SevenNet-l3i5 (machine-learned potential) predicts that HgGaSbSe (R3m) has an enthalpy of formation of -0.24 eV atom⁻¹.
HSE06 predicts that bismuth scandium chloride (BiScCl<sub>6</sub>) (R-3) has a compression modulus of 19 GPa.